Simulation summary

Calculations on In on Si's site at the single Shockley stacking fault (4,2) on (0001) in SiC in P63mc (6H polytype, Zhdanov numbers counted towards the Si face, charge -1) with PBEsol on r²SCAN geometries (remark: not checked against measurements) yield a dopant segregation energy at the site closest to the fault plane, taken from the side of the polar fault with the lower dopant energy, negative values meaning segregation is favored of 0.019 eV and a dopant segregation energy at the most favorable site near the fault, taken from the side of the polar fault with the lower dopant energy, negative values meaning segregation is favored of -0.043 eV.

Calculations on Pb on Ru's site at the intrinsic stacking fault on (111) in Ru in Fm-3m with r²SCAN (VASP) (remark: not checked against measurements; the reference site may not be converged) yield a ΔE_seg (site adjacent to the fault plane, nearest position, negative = segregation favored) of 1.026 eV and an E_seg at the most stable site near the fault, negative for binding of -0.072 eV.

Calculations on W on Rh's site at the top of the slip by 1/6[11-2] on (111) in Rh in Fm-3m with DFT (r2SCAN) (remark: not checked against measurements) yield a ΔE_seg (site adjacent to the fault plane, nearest position, negative = segregation favored) of 0.077 eV, an E_seg at the most stable site near the fault, negative for binding of -0.139 eV and a change in fault energy per 1% of sites, estimated for a dilute random solid solution of -2.9 mJ/m².